DFT results

Compound & Space group & Theory & Formation energy [eV/atom] \\
\hline
Pt2Ni5V & Pbam & r²SCAN & -0.22 \\